Computed values

## the reaction HCOOH* → COOH* + H* on Ru(0001) precovered with 1.3 hfac per nm², 1.59 nm² cell, hfac: hexafluoroacetylacetonate
harmonic transition-state theory on RPBE//rev-vdW-DF2 results
log10 kb (s⁻¹ per site, unit coverages) at 300 °C: 4.4

## HI* → H* + I* on F-precovered Rh(111) (11.9 F/nm²), periodic surface cell of 1.01 square nanometres
harmonic transition-state theory on optB88-vdW//rev-vdW-DF2 results
remark: the same calculation in rev-vdW-DF2 missed its lab check on clean surfaces' barriers; no saddle, as the path falls straight to the products
log10 kb (s⁻¹ per site, unit coverages) at 300 °C: 8.2

## dissociation of adsorbed H2 into 2 adsorbed H atoms on Ir(211) at an O precoverage of 9.1 nm⁻², periodic surface cell of 1.09 square nanometres
harmonic transition-state theory on RPBE//rev-vdW-DF2 results
remark: the layer rearranges into a lower form than its reference; the layer has a lower arrangement that the search missed; the search may have missed a lower arrangement of the layer; the saddle is mainly another motion than the bond's breaking
log10 kb (s⁻¹ per site, unit coverages) at 300 °C: 7.8